Q: What does r²SCAN+rVV10 give for orthorhombic Ba$_2$ZnBi$_2$(110) on top of trigonal La$_2$O$_3$(0001)?
A: The work per unit area to separate the interface into two free surfaces is 0.55 J/m², the shortest interatomic distance across the interface is 2.53 Å and the interface dipole potential step ΔV is -0.48 eV.

Task: estimate the r²SCAN+rVV10 result for rhombohedral PdCoO$_2$(01-12) on top of hexagonal HfB$_2$(10-11).
Answer: work per unit area to separate the interface into two free surfaces 2.85 J/m², shortest interatomic distance across the interface 1.47 Å and work function of PdCoO$_2$ minus that of HfB$_2$ 0.63 eV

Task: estimate the r²SCAN+rVV10 with HSE06 band edges result for the 2D heterostructure HfNI/MoSeS.
Answer: ΔE$_c$ (HfNI relative to MoSeS) 0.473 eV

Q: What does r²SCAN+rVV10 give for the Bi(01-12)/1L-Bi$_2$Se$_3$ contact?
A: The energy per unit area to separate the interface into unrelaxed slabs is 0.351 J/m², the height of the monolayer above the substrate surface is 3.271 Å, the contact work function is 4.132 eV and the ΔE$_{vac}$ on adding the sheet is 0.539 eV.

Task: estimate the r²SCAN+rVV10 result for CuPd(110) deposited on Pd$_2$Si(0001).
Answer: reversible work per unit area to separate the interface into two free surfaces 3.16 J/m², work of adhesion (capped at twice the metal surface energy) 3.16 J/m², wetting angle θ 52 deg and interfacial spacing d 1.82 Å

Task: estimate the DFT (r2SCAN) result for largely disordered TlZr on amorphous ZrO2 (remark: a learned potential made the glass; this method failed its lab check).
Answer: gate electrode EWF 3.493 eV

Task: estimate the r²SCAN+rVV10 with HSE06 band edges result for cubic GeTe(111)/monoclinic SrGa$_4$O$_7$(110).
Answer: ΔE$_v$ (GeTe relative to SrGa$_4$O$_7$) 3.94 eV and ΔE$_c$ (GeTe relative to SrGa$_4$O$_7$) -0.16 eV

Task: estimate the r²SCAN+rVV10 result for CuZn(110) on AlF3(11−20) (rhombohedral trifluoride structure) (remark: this method failed a lab check: a work of adhesion's change between two substrates).
Answer: reversible work per unit area to separate the interface into two free surfaces 0.28 J/m², work of adhesion (capped at twice the metal surface energy) 0.28 J/m² and wetting angle θ 146 deg

Q: What does r²SCAN+rVV10 give for a rhombohedral Ni3C(10-14)/cubic Rb2PtCl6(100) stack?
A: The shortest interatomic distance across the interface is 2.26 Å and the interface dipole potential step ΔV is 0.61 eV.

Task: estimate the r²SCAN+rVV10 result for P63mc BeO(10-10) on C2/m PaOBr3(001).
Answer: work per unit area to separate the interface into two free surfaces 0.18 J/m², shortest interatomic distance across the interface 2.81 Å and interface dipole potential step ΔV 0.47 eV

Task: estimate the r²SCAN+rVV10 result for orthorhombic Nb$_2$B$_3$(010) on top of triclinic HfZrO$_4$(001) [baddeleyite (001)] (remark: this method failed a lab check: work of separation).
Answer: work per unit area to separate the interface into two free surfaces 2.43 J/m²

Q: What does r²SCAN+rVV10 give for tetragonal Cr$_5$B$_3$(001) on top of cubic ZnS(100) (remark: this method failed a lab check: work of separation)?
A: The work per unit area to separate the interface into two free surfaces is 3.09 J/m².

Task: estimate the r²SCAN+rVV10 result for orthorhombic NiSi(001) on top of orthorhombic Co$_2$Si(001).
Answer: work per unit area to separate the interface into two free surfaces 3.96 J/m², shortest interatomic distance across the interface 2.19 Å and work function of NiSi minus that of Co$_2$Si -0.23 eV

Q: What does r²SCAN with hybrid band edges give for 4H-SiC with an a-Hf$_{0.6}$Si$_{0.4}$O$_{1.71}$N$_{0.19}$ overlayer (remark: a learned potential made the glass)?
A: The ΔE$_v$ (4H-SiC relative to Hf$_{0.6}$Si$_{0.4}$O$_{1.71}$N$_{0.19}$) is 1.764 eV.

Q: What does dielectric-dependent PBE0 give for amorphous Hf0.6Ti0.4O2 on Si (remark: a learned potential made the glass; this method failed its lab check)?
A: The computed insulator band gap is 5.332 eV.

Q: What does r²SCAN+rVV10 give for P63/mmc PdTe(0001) on Pnma TiSi(001)?
A: The work per unit area to separate the interface into two free surfaces is 2.20 J/m², the shortest interatomic distance across the interface is 2.32 Å and the work function of PdTe minus that of TiSi is 0.73 eV.